Simulation summary

## Cs2SnI6 [Fm-3m], electrons
r2SCAN+SOC results
remark: The undoped crystal's own electrons and holes change the coefficient by 10 μV/K or more up to 10¹⁸ per cm³ at 300 K, up to 10¹⁹ at 600 K and up to 10¹⁹ at 900 K, and the second set's often at heavier doping and lower temperature too. Those values hang on the gap, and on giving electrons and holes the same relaxation time. r2SCAN usually makes a gap too narrow. HSE06 gives these bands a gap of 0.64 eV
Seebeck coefficient at 900 K and a carrier concentration of 1e+18 cm⁻³: -100 uV/K
Seebeck coefficient at 900 K and a carrier concentration of 1e+19 cm⁻³: -124 uV/K
Seebeck coefficient at 900 K and a carrier concentration of 1e+20 cm⁻³: -117 uV/K

## tetragonal MgCoCr4O8 [I-4m2, tetragonal]
r2SCAN+U results
net magnetic moment μ: 0.00 Bohr magnetons per atom